First-principles data

La2MgZn4Ge3 (lanthanum magnesium zinc germanide) [P-4m2] by DFT (r2SCAN) => real part ε_1 of the complex permittivity for 633 nm light 7.2, imaginary relative permittivity (2nk) at 633 nm 22
Ca3Mg7Pt4 [C2/m] by DFT (r2SCAN) => modulus of elasticity in shear 26.6 GPa, Young's modulus of elasticity 70.1 GPa, Poisson's ratio 0.32, theoretical density 5.94 g/cm3, bulk modulus B 63.3 GPa, universal elastic anisotropy (A_U) 0.50
V-Au compound V15Au [Pmmm] by DFT (r2SCAN) => Drude plasma frequency 2.59 eV, RMS Fermi velocity 1.81 ×10⁵ m/s, figure of merit ρ_0λ 14.6 ×10⁻¹⁶ Ω m², ω_p,min 2.03 eV, largest principal plasma frequency 2.91 eV, figure of merit ρλ along the optimal transport axis 11.6 ×10⁻¹⁶ Ω m²
Co4Ga3Sn [R-3m] by DFT (r2SCAN) => minimum Co–Ga interatomic distance 2.45 Å, minimum Co–Sn interatomic distance 2.57 Å
C9H11BrN2O4 [P21] by r2SCAN+rVV10 => distance to the convex hull 298 meV/atom, cohesive energy E_c 4.66 eV/atom, theoretical density 1.77 g/cm3
RbGaPaCl6 (rubidium gallium protactinium chloride) [P-31c] by r2SCAN+rVV10 => absolute value of the spin moment μ_S at the Pa site (SOC included) 0.86 μB, spin contribution to the total magnetic moment with SOC 0.93 μB per formula unit
CsCu2AuS2 (cesium copper gold sulfide) [C2/m] by r2SCAN+rVV10 => hole effective mass along [010] 0.39 m_e, hole effective mass at 6 degrees from the direction perpendicular to the bc plane 0.81 m_e, hole mass 6° off the c-axis 1.7 m_e
ZrNi3Zn9 [C2/m] by DFT (r2SCAN) => elastic constant C11 227 GPa, elastic constant C12 74.2 GPa, elastic constant C13 77.3 GPa, elastic constant C22 200 GPa, elastic constant C23 120 GPa, elastic constant C33 193 GPa
La2Zn2I (lanthanum zinc iodide) [R-3m] by r2SCAN+rVV10 => magnitude of the Zn quadrupole coupling constant 19.0 MHz, max. NQR freq. (Zn) 5.69 MHz, EFG V_zz (I) 0.94 ×10²¹ V/m², η of the EFG at I 0.00, magnitude of the I quadrupole coupling constant 15.6 MHz, max. NQR freq. (I) 4.69 MHz
Ag9Au2Sb [P4/mmm] by DFT (r2SCAN) => resistivity–mean free path product along the worst axis 12.8 ×10⁻¹⁶ Ω m²
In3GaO6 (indium gallium oxide) [R-3] by DFT (r2SCAN) => electron effective mass m_n* (density of states) 0.21 m_e, effective density of states for electrons at room temperature 2.5e+18 per cm³, E_CB2 − E_CB1 3.94 eV, hole effective mass 3.2 m_e, hole density-of-states effective mass 12 m_e, effective density of states at the valence band edge at room temperature 1.1e+21 per cm³
Sr2MgSbAs [Cmc21], 121Sb Mössbauer spectrum by r2SCAN+rVV10 => isomer shift at Sb nuclei (InSb standard) 1.52 mm/s, Sb Mössbauer quadrupole coupling constant e²qQ 5.30 mm/s, EFG V_zz (Sb) -12.1 ×10²¹ V/m², η of the EFG at Sb 0.72
NbFe4Pd [F-43m] by DFT (r2SCAN) => d ln μ/d ln V of the magnetic moment μ 0.87, bulk modulus B 180 GPa
Na3Tl3MgCl8 (sodium thallium magnesium chloride) [R-3m] by r2SCAN+rVV10 => EFG V_zz (Na) 0.37 ×10²¹ V/m², η of the EFG at Na 0.19, magnitude of the Na quadrupole coupling constant 0.938 MHz, max. NQR freq. (Na) 0.472 MHz, EFG V_zz (Tl) -9.62 ×10²¹ V/m², η of the EFG at Tl 0.40
Nb-W-Cr compound NbWCr2 [Fm-3m] by DFT (r2SCAN) => volume per atom 14.2 Å3/atom
C14H16Cl2N4O4 [C2/c] by r2SCAN+rVV10 => EFG V_zz (Cl) -2.52 ×10²¹ V/m², η of the EFG at Cl 0.68, magnitude of the Cl quadrupole coupling constant 4.98 MHz, max. NQR freq. (Cl) 2.67 MHz